formula & symmetry & theory & result \\
\hline
Y8PtSb3Te4 & R-3m & r2SCAN+rVV10 & 4d orbital population per Y atom (occupied states) 2.1; band center ε_4d − EF of occupied Y states -2.91 eV; 5d orbital population per Pt atom (occupied states) 8.9; band center ε_5d − EF of occupied Pt states -3.62 eV; 5s orbital population per Sb atom (occupied states) 1.5; band center ε_5s − EF of occupied Sb states -9.76 eV \\
CaCu9Sn4 & I4/mcm & DFT (r2SCAN) & 3d orbital population per Cu atom (occupied states) 9.8; band center ε_3d − EF of occupied Cu states -3.35 eV; 5s orbital population per Sn atom (occupied states) 1.5; band center ε_5s − EF of occupied Sn states -8.04 eV; 5p orbital population per Sn atom (occupied states) 3.4; band center ε_5p − EF of occupied Sn states -3.66 eV \\